{"formula": "free-standing (100) slab of polar orthorhombic (Pca21) Hf0.5Zr0.5O2 with 4 cation layers", "case": "polar axis along c, alternating Hf and Zr planes, 2 H2O adsorbed per 26 Å² surface cell on each side", "xc": "LDA on r2SCAN+rVV10 geometries", "remark": "the same calculation in r2SCAN+rVV10 missed its lab check", "γ_surf (mean of both faces, relative to the crystal and free H2O at 0 K) [J/m²]": -0.48}
{"formula": "(501) Co surface", "sg": "Fm-3m", "case": "unreconstructed (100) vicinal", "measured": "Co (Fm-3m): mean surface energy 2.282 J/m² (high temperature, near melting point)", "xc": "LDA on rescaled PBEsol geometries", "remark": "not checked against measurements", "γ_surf [J/m²]": 3.38}
{"formula": "free-standing HfO2 slab (parent phase: tetragonal P42/nmc, orientation: (110), cation layers: 6)", "case": "2 adsorbed NH3 per face per 26 Å² surface unit cell, indices based on a 3.6 × 3.6 × 5.2 Å unit cell", "xc": "PBEsol on r2SCAN+rVV10 geometries", "remark": "not checked against measurements; it may have no barrier to the lower form; only metastable", "γ_surf (mean of both faces, relative to the crystal and free NH3 at 0 K) [J/m²]": 0.81, "energy with respect to the bulk monoclinic (P21/c) phase and isolated NH3 at 0 K [meV per cation]": 354.8}